Simulation summary

Within RPBE//rev-vdW-DF2, a cycloocta-1,5-diene adlayer on Rh(111) (1.57 nm² cell, cod: 1,5-cyclooctadiene) (remark: not checked against measurements; a forced packing, past saturation) is found to have an adsorption energy per adsorbate averaged over the adlayer, 3.8 per square nanometre, negative if bound of 1.08 eV and an adsorption energy per adsorbate averaged over the adlayer, 4.5 per square nanometre, negative if bound of 2.33 eV.